Compound & System & Method & Remark & Quadrupole coupling C_Q of ¹¹⁵In [MHz] \\
\hline
amorphous InGaZnO4 & In atom (bonded to 6 O at 2.12 to 2.26 Å), defect-free, quenched sample 3 & HSE06 on r2SCAN geometries & such values missed their lab check, which had only other elements; a learned potential made the glass & -219 \\